First-principles data

reaction MoF6(g) + 3 chd(g) → Mo(s) + 3 C6H6(g) + 6 HF(g), chd: 1,3-cyclohexadiene; CCSD(T) with measured sublimation enthalpies; heat of reaction at 298 K (ΔH) -1.73 eV
low-density a-InGaZnO₄ (ρ = 5.53 g/cm³), O atom (bonded to 2 In, 1 Ga and 1 Zn; 2.38 Å from the defect) at an O vacancy (charge +2; the missing O was bonded to 2 In and 1 Ga; nearest metals In at 2.1 Å, In at 2.5 Å, Ga at 2.6 Å, Ga at 3.2 Å and Zn at 3.6 Å); DFT-r2SCAN (remark: not checked against measurements; a learned potential made the glass; includes a lasting rearrangement of the glass; without the cell's charged background, about 0.2 eV higher per unit of positive charge; with the core hole its sign may differ); initial-state O 1s core-level binding energy shift relative to the O average in the defect-free film 0.90 eV; initial-state ΔBE(O 1s) vs. the same atom without the defect 0.57 eV
NH₂O⁻ attack on a Si(OH)₃-OSiH₃ cluster representing SiO₂ with Si–O bond rupture in aqueous medium, 3 additional explicit water molecules, 1 M etchant, associative mechanism; r2SCAN-D4/SMD//B3LYP-D4 (remark: this method missed its lab check); Gibbs free energy of association of the separated reactants into the reactant complex at 25 °C -34.9 kJ mol⁻¹; free energy of the Si–O bond-forming transition state TS1 relative to the isolated reactants at 25 °C 5.4 kJ mol⁻¹; Gibbs free energy change for forming the intermediate adduct from the separated reactants at 25 °C -1.3 kJ mol⁻¹; ΔG_TS2 relative to the free reactants (Si-O breaking, T = 25 °C) 25.4 kJ mol⁻¹; ΔG of the product complex vs. separated reactants (25 °C) -20.9 kJ mol⁻¹
perovskite-phase SrTiO₃ with Nb occupying 1 of the Ti sites and N occupying 1 of the O sites in 8 formula units, zero-stress geometry in P1, lowest-energy atomic arrangement found, axes chosen so that apc ≤ bpc ≤ cpc; PBEsol on r2SCAN+rVV10 geometries (remark: this method missed its lab check); electronic contribution to the permittivity along a 6.17; ε^∞_bb 6.22; c-axis electronic dielectric constant 6.25
C_i at the asymmetric 70° GB (10 -6 -4 1)/(8 -6 -2 -9), hcp Ru, rank 3 among 94 sites, lowest MLIP energy first, solute density 0.99 nm⁻²; r2SCAN + Landauer transport (remark: this method missed its lab check on pure metals' clean boundaries); impurity-induced excess boundary resistance (resistance × area) 0.005 fΩ m²; specific resistance 0.765 fΩ m²; average reflection probability R for electrons incident from the (10 -6 -4 1) grain 51.8 %; average reflection probability R for electrons incident from the (8 -6 -2 -9) grain 57.6 %; area-normalised Landauer conductance, G/A 0.7150 ×10¹⁵ S/m²
single Au atom on freestanding 1T-ZrS₂ monolayer with two S vacancies at nearest sites on opposite faces, at the top of the penetration barrier; r2SCAN+rVV10; out-of-plane distance from the centre plane of the sheet 0.05 Å; net atomic charge of Au from Bader analysis -0.69 e; site-projected moment of Au (Hirshfeld scheme) 0.01 Bohr magnetons; total spin moment of the cell 1 Bohr magnetons; shortest Au-Zr distance 2.59 Å; energy cost of deforming the sheet 0.56 eV
ZnO, As-for-O substitution (As_O), charge state -1; DFT-r2SCAN (remark: such values missed their lab check); average initial-state O 1s core-level shift (CLS, binding-energy scale) from pristine bulk for 6 atoms in the shell 3.4 Å from the defect center, lower in value of the shell's 2 environments -0.50 eV; average initial-state O 1s core-level shift (CLS, binding-energy scale) from pristine bulk for 4 atoms in the shell 3.4 Å from the defect center, higher in value of the shell's 2 environments -0.45 eV
atomic O adsorbed on Al-terminated RuAl(100) precovered with 16.7 O per nm², A = 1.07 nm²; rev-vdW-DF2 (remark: the surface itself rearranges; the layer rearranges into a lower form than its reference; the layer has a lower arrangement that the search missed); q_ads (Bader) -1.62 e; adsorption-induced work function shift Δφ 0.24 eV; harmonic ν_max of the adsorbate 715 cm-1
antipolar Pbca ZrO₂ co-doped with 12.5% Y on the cation sublattice and 6.25% F on the anion sublattice, unstressed, disorder represented by a single Zr₂₈Y₄O₆₀F₄ quasirandom cell; HSE06 on r2SCAN+rVV10 geometries (remark: not checked against measurements); energy referenced to the polar Pca21 structure -6.5 meV per formula unit
SF₆ on a (2×2)-O overlayer at fcc hollows on Ir(111), θ_O = 1/4 ML, non-dissociative adsorption, θ = 0.98 nm⁻²; r2SCAN+rVV10; adsorbate net charge from Bader analysis -0.03 e; ΔWF on adsorption -0.16 eV
surface reaction SiH₂CH₂CHCH₂_ads → CH₂CHCH₂_ads + SiH₂_ads at the Co/Si-terminated (110) surface of CoSi₂; harmonic transition-state theory on optB88-vdW//rev-vdW-DF2 (remark: the same calculation in rev-vdW-DF2 missed its lab check on barriers; the barrier may be too low, as DFT didn't follow the whole path; a much lower path may exist); lg(k_fwd/s⁻¹) at 200 °C 2.3; lg(k_fwd/s⁻¹) at 300 °C 4.5; lg(k_fwd/s⁻¹) at 400 °C 6.0; log10 of the reverse rate constant in s⁻¹ at 300 °C, per site at unit coverages 8.3
atomic Cl adsorbed on Si(111), with one OH on each top Si atom, surface coverage 0.87 /nm²; r2SCAN+rVV10 (remark: not checked against measurements; a self-trapped state could be lower; the gap nearly closes, so it's sensitive to the cell and method; an idealized termination); adsorption energy (negative if bound) -2.37 eV; energy of adsorption from half an isolated Cl₂ molecule -1.06 eV
hydrogenated amorphous SiC with 42 atomic percent hydrogen (simulated as Si₄₀C₄₄H₆₀), one NH3 molecule, energetically preferred site in one glass model, centered 1.76 Å from the nearest atom of the unperturbed network, closest approach H–H at 1.82 Å; PBE0-D3(BJ) on r2SCAN+rVV10 geometries (remark: not checked against measurements; the glass is a bond-switching model); ΔE_sol (free gas → dissolved state, negative if exothermic) -0.44 eV
OsAl (Pm-3m), Cl-for-Os substitution (Cl_Os); DFT-r2SCAN; point-defect relaxation volume from a 216-site supercell calculation 8.1 Å3; distance from the point-defect atom to the closest aluminum atom 2.35 Å; distance of the Cl defect atom from the centre of its site 0.55 Å; Q_Bader(Cl), defect atom -0.88 e
wz-AlN with La on 8.33% of all cation sites, ordered into alternate cation layers along c, mechanically free, Al₄₄La₄N₄₈ cell, homogeneous polarity inversion along the layered hexagonal pathway; DFT-PBEsol (remark: not checked against measurements); ferroelectric switching barrier 272.9 meV per formula unit; energy of the switched state relative to the initial state, with the dopant sites unchanged 0.0 meV per formula unit; Ps = ΔP/2 along the c axis 127.4 μC cm⁻²
Ti(HCl)(NH)Cl₃(ads) on TiN(100) with N/Ti termination; rev-vdW-DF2; r(Ti–N) within the adsorbate 1.85 Å; r(N–H) within the adsorbate 1.02 Å
Al(C2H5)2Cp adsorbed on Al-terminated γ-TiAl(110); rev-vdW-DF2 (remark: this method missed its lab check on binding energies; some starts fell apart, so it may be short-lived); harmonic free energy of adsorption at 10 Pa and 200 °C 0.30 eV; harmonic free energy of adsorption at 10 Pa and 300 °C 0.61 eV; harmonic free energy of adsorption at 10 Pa and 400 °C 0.91 eV
a free-standing (100) film of 8 cation layers cut from tetragonal (P42/nmc) HfO2, indexed on a 3.6 × 3.6 × 5.2 Å cell, with 1 NH3 taken up on each face per 37 Å² cell; r2SCAN+rVV10 (remark: not checked against measurements; it may have no barrier to the lower form; sensitive to the arrangement of H; only metastable); vacuum-level difference ΔE_vac between the two sides (absolute value) 0.00 eV
(0001) face of graphite, one impact of a neutral 14 eV Ar atom, angle to normal: 60°, impact parameters: 1.62 Å and 0.99 Å (two top-layer C atoms), slab temperature: 0 K, time: at max. force on projectile; DFT-r2SCAN (remark: not checked against measurements; one trajectory, not a mean); relative potential energy (reference: substrate at rest, projectile far from the surface) 2.48 eV
CH₃CH₂OH* dissociation to CH₃CHOH* + H* at the (0001) surface of cobalt; harmonic transition-state theory on optB88-vdW//rev-vdW-DF2 (remark: the same calculation in rev-vdW-DF2 missed its lab check on barriers); lg(k_fwd/s⁻¹) at 200 °C 3.7; lg(k_fwd/s⁻¹) at 300 °C 5.1; lg(k_fwd/s⁻¹) at 400 °C 6.2; log10 of the reverse rate constant in s⁻¹ at 300 °C, per site at unit coverages 7.1; log10 of the fraction of gas-phase collisions with the surface that lead to reaction at 300 °C -5.3
a-SiO₂ (4.1 OH/nm²), methoxo(methyl)bis(methylcyclopentadienyl)hafnium adsorbed on a full inhibitor layer of (dimethylamino)trimethylsilane (bound by SiMe3(NMe2) + H* → SiC3H9* + C2H7N; 2.8 per nm²), less one molecule per cell,, supercell area of 1.45 nm²; rev-vdW-DF2//r2SCAN+rVV10 (remark: not checked against measurements; one patch of a glass that a learned potential made; the slab has a lower form); molecular adsorption energy, E(surface + molecule) − E(surface) − E(molecule) -0.86 eV
reaction HI* → H* + I* on Si-terminated HfSi(210) (axes b < c < a); r2SCAN+rVV10//rev-vdW-DF2 (remark: the same calculation in rev-vdW-DF2 missed its lab check; the saddle is mainly another motion than the bond's breaking); activation energy from the adsorbed reactant 0.12 eV; transition-state energy referenced to the vapor-phase reactant -0.66 eV
amorphous Si2N2O, reaction Si-N + HF → Si-F + H-N of one molecule with one Si-N bond, at one 1.76 Å bond picked for a low product, with the attacked Si bonded to 2 O and 2 N, and the leaving N to 3 Si at angles of 116° and 130° to the bond; r2SCAN+rVV10 (remark: this method missed its lab check on reaction energies; a learned potential made the glass; the molecule splits at another bond first; the attacked bond doesn't fully break); Gibbs free energy of reaction at 25 °C with each gas at 1 bar -0.97 eV; Gibbs free energy of reaction at 400 °C with each gas at 1 bar -0.37 eV; Gibbs free energy of reaction at 900 °C with each gas at 1 bar 0.41 eV
amorphous In-Ga-Zn oxide (In:Ga:Zn = 2:3:1), In atom (bonded to 5 O and 1 H; to 6 O without the defect; 1.93 Å from the defect) at an O vacancy holding one H (charge -1; as H on metal; the missing O was bonded to 1 In and 2 Ga; nearest metals Ga at 2.0 Å, In at 2.1 Å, Ga at 2.2 Å, Ga at 2.6 Å and Ga at 3.4 Å); DFT-r2SCAN (remark: such values missed their lab check, which had only other elements; a learned potential made the glass; it may ionize in a larger cell; metals trap two of the electrons, and in HSE06 such forms are almost never as stable as charge +1); ¹¹⁵In NQCC (C_Q) 173 MHz; asymmetry parameter η of the electric field gradient tensor 0.77